Crystal	Space group	Functional	Average DOS within approximately ±0.2 eV of the Fermi level [states/eV per atom]
InGa2AlP4	C2/m	OFR2	0.330